α-quartz SiO2 (P3221), Mg on Si's site next to N on O's site, charge 0, spin 1/2, about C1 symmetry, nucleus: O with 1 Si at 1.56 Å and 1 Mg at 1.85 Å, 2.85 Å from the atom with the most spin / DFT-HSE06 / net p spin on the atom (in its PAW sphere) 0.013 electrons
a-Ga-Zn-O (cation ratio Ga:Zn = 5:1), Ga atom (neighbours O at 1.84, 1.87 and 1.92 Å; nearest metal Ga at 2.98 Å; 1.61 Å from the defect) with the most spin in its sphere at an O vacancy (charge +1; the missing O was bonded to 2 Ga and 1 Zn; nearest metals Ga at 1.6 Å, Zn at 2.0 Å, Ga at 2.5 Å, Ga at 2.8 Å and Ga at 3.2 Å) / LAK on r2SCAN geometries (remark: not checked against measurements; a learned potential made the glass; the isotropic part lacks core polarization; this form is never the stable one in HSE06) / isotropic ⁶⁹Ga hyperfine coupling 3075 MHz / principal ⁶⁹Ga hyperfine value (smallest in size) 2992 MHz / principal ⁶⁹Ga hyperfine value (middle in size) 2994 MHz / principal ⁶⁹Ga hyperfine value (largest in size) 3241 MHz
amorphous Al2O3 with 7.2 OH per nm², reaction [C5H7O2]* + Ru(EtCp)2 → EtCp* + [C5H7O2]Ru(EtCp)* (Ru(EtCp)2 = bis(ethylcyclopentadienyl)ruthenium) at a full inhibitor layer of acetylacetone (enol) (bound by Hacac + OH* → C5H7O2* + H2O; 3.6 per nm²), 1.11 nm² cell, gas at 10 Pa / transition-state theory on HSE06-D3(BJ)//r2SCAN+rVV10 (remark: not checked against measurements; a surface atom is drawn up, over an unknown barrier; crowded by its periodic images; from a constrained structure, not a true saddle; one patch of a glass that a learned potential made; the slab has a lower form; with estimated vibrations) / Arrhenius activation energy of the reaction from the adsorbed state (250 °C) 4.39 eV / log10 of the rate constant of the reaction from the adsorbed state in s⁻¹ (250 °C) -30.4
reaction Al(CH3CH(CH2)CH3)3* + TiCpCl3* → Al(CH3CH(CH2)CH3)3Cl* + TiCpCl2* on Al-terminated γ-TiAl(110) / harmonic transition-state theory on rev-vdW-DF2 (remark: this method missed its lab check on barriers; the program warned about an electronic state; only an estimate, as no saddle converged) / log10 of the backward rate constant in s⁻¹ (300 °C, per site at unit coverages) -0.5
low-density a-InGaZnO4 (5.53 g/cm³) with interstitial H, mean over 5 sites with 1 In + 1 Zn around the site / DFT-HSE06 (remark: a learned potential made the glass; probably too shallow; leaves out levels buried in the valence band) / filled Kohn-Sham level of H relative to the conduction band minimum (charge -1) -2.00 eV
gas-phase dissociation AcOEt → CH3CH2OCO + CH3, parent molecule: ethyl acetate / r2SCAN-D4//ωB97X-D3(BJ) (remark: not checked against measurements) / bond dissociation energy at 0 K 3.69 eV
SiHFBr⁻ formation by gas-phase elimination of atomic Br from SiHFBr2⁻ / ωB97M-V//ωB97X-D3(BJ) (remark: not checked against measurements) / dissociation energy at 0 K 2.40 eV
gas-phase dissociative electron attachment e⁻ + SiCl2(SMe2) → SiCl(SMe2)⁻ + Cl / B2GP-PLYP-D3(BJ)//ωB97X-D3(BJ) (remark: not checked against measurements; a ground state's spin is unsure) / thermochemical threshold energy at 0 K 3.60 eV
gas-phase dissociative ionization e⁻ + InMe2(SMe) → InMe2⁺ + SMe + 2 e⁻ / B2GP-PLYP-D3(BJ)//ωB97X-D3(BJ) (remark: not checked against measurements) / thermochemical threshold energy at 0 K 8.91 eV
gaseous VI2, name: vanadium diiodide / ωB97M-V//ωB97X-D3(BJ) (remark: spin-contaminated) / V 3d share of the orbital emptied by vertical ionization 67 % / V 4s share of the orbital emptied by vertical ionization 22 % / I 5p share of the orbital emptied by vertical ionization 10 % / root-mean-square radius of the orbital emptied by vertical ionization 1.4 Å
loss of one N atom from adsorbed NHN to the Cu(111) surface, leaving NH* and N* / rev-vdW-DF2 (remark: this method missed its lab check) / activation barrier from the adsorbed reactant 1.22 eV
tetragonal (P42/nmc) HfO2 with Al on 3.12% of the cation sites, Sc on 3.12% of the cation sites and compensating vacancies on 1.56% of the O sites, stress-free, one quasi-random Hf30AlScO63 cell / DFT-r2SCAN (remark: not checked against measurements; the tetragonal cell is distorted, and is tetragonal only on average) / shortest edge of the pseudocubic cell 5.063 Å / middle edge of the pseudocubic cell 5.087 Å / longest edge of the pseudocubic cell 5.189 Å
a-In–Ga–Zn–O with cation ratio In:Ga:Zn = 3:1:1, Zn atom (bonded to 4 O; 3.92 Å from the defect) at an O vacancy (charge +2; the missing O was bonded to 3 In and 1 Ga; nearest metals Ga at 2.1 Å, In at 2.5 Å, In at 2.5 Å, In at 2.7 Å and In at 3.3 Å) / LAK on r2SCAN geometries (remark: such values missed their lab check; a learned potential made the glass) / quadrupole coupling C_Q of ⁶⁷Zn -34.8 MHz
CoSi2(111) without adsorbates, its outer trilayer consisting of one Co plane between two Si planes, Cl atom (in BCl2; bonded to B) of reacted BCl3 (split into BCl2 (on Co and Si) and Cl (on Co and Si)), coverage 0.91 per nm² / r2SCAN ΔSCF on r2SCAN+rVV10 geometries (remark: its lab check passed, but had no case like this; other products may be lower) / core-level Cl 2p3/2 binding energy (from the Fermi level, calibrated to one measured line) 198.99 eV
gaseous SnMeCl, name: chloro(methyl)tin / binary-encounter-Bethe (BEB) theory on Hartree-Fock orbitals with an ωB97M-V threshold (remark: not checked against measurements) / total electron-impact ionization cross section at 70 eV 10.5 Å² / total electron-impact ionization cross section at 100 eV 9.83 Å² / total electron-impact ionization cross section at 200 eV 7.35 Å² / total electron-impact ionization cross section at 500 eV 4.12 Å² / total electron-impact ionization cross section at 1000 eV 2.45 Å²
SiCl2I2* dissociation into SiCl2I* and I* on the Si-terminated C49-TiSi2(021) surface (a < c < b) / harmonic transition-state theory on RPBE//rev-vdW-DF2 (remark: the surface itself rearranges; a bond is so stretched that an adsorbate may be little more than its pieces) / log10 of the backward rate constant in s⁻¹ (300 °C, per site at unit coverages) 6.0
wurtzite GaN (P63mc), Fe on Ga's site, charge 0, spin 5/2, about C3v symmetry, nucleus: Ga with 4 N at 1.95 to 1.96 Å, 5.18 Å from the atom with the most spin / DD-PBE0 on HSE06 geometries (remark: the isotropic part lacks core polarization) / isotropic ⁶⁹Ga hyperfine coupling a -0.73 MHz / axial ⁶⁹Ga hyperfine coupling b (A∥ = a + 2b) 0.11 MHz
atomic Cl adsorbed on Si0.5Ge0.5(100), with OH on each dimer's Si and H on its Ge, on alternate sides of the row, coverage 0.82 per nm² / r2SCAN+rVV10 (remark: not checked against measurements; one random arrangement of the alloy; a bond of the surface opens) / adsorption energy (negative if bound) -2.36 eV / adsorption energy (against half a free Cl2 molecule) -1.05 eV
elementary step Mo(PF)F* + * → MoF* + PF* on Mo(110) / harmonic transition-state theory on r2SCAN+rVV10//rev-vdW-DF2 (remark: the same calculation in rev-vdW-DF2 missed its lab check on barriers) / log10 of the forward rate constant in s⁻¹ (200 °C) 3.0 / log10 of the forward rate constant in s⁻¹ (300 °C) 4.8 / log10 of the forward rate constant in s⁻¹ (400 °C) 6.0 / log10 of the backward rate constant in s⁻¹ (300 °C, per site at unit coverages) 5.4
unmodified ruthenium (0001), ordered monolayer of the carboxylic acid C12H24O2 (R-COOH → RCOO* + ½ H2, R = undecyl), 4.54 molecules per nm², 2 per cell / rev-vdW-DF2 (remark: not checked against measurements) / reaction energy per molecule (from the uncoated surface and the gas, negative if favourable) -2.26 eV / reaction energy per area (from the uncoated surface and the gas, negative if favourable) -10.3 eV/nm² / work function of the uncoated surface 5.34 eV
PF3⁻ + Ni DEA channel of gaseous Ni(PF3) / CCSD(T)//ωB97X-D3(BJ) (remark: not checked against measurements; some of this molecule's thresholds have a large triples correction) / thermochemical threshold energy at 0 K 2.23 eV
thermal atomic layer deposition of IrAl from sequential pulses of Ir(acac)3 and Al(CH3)3 on the Al/Ir-terminated IrAl(110) surface, doses: 10 Pa for 2 s then 100 Pa for 10 s, with 5 s purges, acac: acetylacetonate / a mean-field microkinetic model on optB88-vdW//rev-vdW-DF2 (worse than guessing on published processes) (remark: this model missed its lab check; the model has no sink for the precursor's carbon, so any that stays limits growth; no growth of IrAl, with solid C favoured; that may be false, as this functional puts deposition too far uphill; not yet steady) / net Al growth per cycle (300 °C) 0.014 atoms/nm² / net Ir growth per cycle (300 °C) 0.00 atoms/nm²
4H-SiC (P63mc), F on C's site, 4H polytype, charge 0, spin 1/2, on the quasi-cubic site of C, about Cs symmetry, nucleus: Si with 4 C at 1.88 to 1.89 Å, 4.93 Å from the atom with the most spin, mean of 2 alike / r2SCAN on HSE06 geometries (remark: the isotropic part lacks core polarization) / isotropic ²⁹Si hyperfine coupling a -23.6 MHz / axial ²⁹Si hyperfine coupling b (A∥ = a + 2b) -1.31 MHz
β-Si3N4 (P63/m), Tc on Si's site, in its lowest form at each charge / DFT-HSE06 (remark: not checked against measurements) / relaxation volume (charge 0) 7.5 Å³